Simulation summary

1. calcite-type InBO3 (space group R-3c), temperature: 300: r²SCAN lattice thermal conductivity κL in the c direction at room temperature from the phonon BTE with the r2SCAN functional 16.59 W m⁻¹ K⁻¹
2. Zn3BeS4 (space group I-42m), temperature: 300: r²SCAN lattice thermal conductivity κL in the c direction at room temperature from the phonon BTE with the r2SCAN functional 19.74 W m⁻¹ K⁻¹, lattice thermal conductivity enhancement on isotopic purification at room temperature (r2SCAN) 6.4 %
3. chalcopyrite BeGeAs2, temperature: 300: r²SCAN lattice thermal conductivity κL in the c direction at room temperature from the phonon BTE with the r2SCAN functional 45.24 W m⁻¹ K⁻¹, lattice thermal conductivity enhancement on isotopic purification at room temperature (r2SCAN) 5.9 %
4. Be2As2O7 (space group Pmn21), temperature: 300: r²SCAN lattice thermal conductivity κL in the c direction at room temperature from the phonon BTE with the r2SCAN functional 12.88 W m⁻¹ K⁻¹
5. CuTeSeI (space group P21/c), temperature: 300: r2SCAN+rVV10 lattice thermal conductivity κL in the c direction at room temperature from the phonon BTE with the r2SCAN functional 0.49 W m⁻¹ K⁻¹
6. Al2CO (space group I-42d), temperature: 300: r²SCAN lattice thermal conductivity κL in the c direction at room temperature from the phonon BTE with the r2SCAN functional 46.08 W m⁻¹ K⁻¹
7. BiPb2TlCs4O6 (space group P21), temperature: 300: r²SCAN lattice thermal conductivity κL in the c direction at room temperature from the phonon BTE with the r2SCAN functional 0.53 W m⁻¹ K⁻¹
8. Al2NaGeAs (space group P3m1), temperature: 300: r2SCAN+rVV10 lattice thermal conductivity κL in the c direction at room temperature from the phonon BTE with the r2SCAN functional 1.48 W m⁻¹ K⁻¹
9. Tl2In10Sn3Te19 (space group C2), temperature: 300: r2SCAN+rVV10 lattice thermal conductivity κL in the c direction at room temperature from the phonon BTE with the r2SCAN functional 0.24 W m⁻¹ K⁻¹
10. GaCdCs3O4 (space group P212121), temperature: 300: r²SCAN lattice thermal conductivity κL in the c direction at room temperature from the phonon BTE with the r2SCAN functional 0.49 W m⁻¹ K⁻¹
11. AlSi2P (space group R3m), temperature: 300, grain: 20: r2SCAN+rVV10 lattice thermal conductivity κL in the c direction at room temperature from the phonon BTE with the r2SCAN functional 79.01 W m⁻¹ K⁻¹
12. NdCu2BS4 (space group P3121), temperature: 300: r²SCAN lattice thermal conductivity κL in the c direction at room temperature from the phonon BTE with the r2SCAN functional 2.30 W m⁻¹ K⁻¹
13. β-NaFeO2-type ZnGeN2, temperature: 300: r²SCAN lattice thermal conductivity κL in the c direction at room temperature from the phonon BTE with the r2SCAN functional 66.61 W m⁻¹ K⁻¹
14. VReS4 (space group Pmma), temperature: 300: r2SCAN+rVV10 lattice thermal conductivity κL in the c direction at room temperature from the phonon BTE with the r2SCAN functional 55.61 W m⁻¹ K⁻¹
15. WMoS4 (space group P-3m1), temperature: 300: r2SCAN+rVV10 lattice thermal conductivity κL in the c direction at room temperature from the phonon BTE with the r2SCAN functional 1.35 W m⁻¹ K⁻¹
16. Sn3TeSe2 (space group P21/c), temperature: 300: r2SCAN+rVV10 lattice thermal conductivity κL in the c direction at room temperature from the phonon BTE with the r2SCAN functional 1.34 W m⁻¹ K⁻¹